Crystal & Space group & Case & Method & Computed smallest direct gap [eV] \\
\hline
LuSc₂LaO₆ & P3m1 & cell parameters taken from LaY₂LuO₆ & HSE06 hybrid DFT & 4.890 \\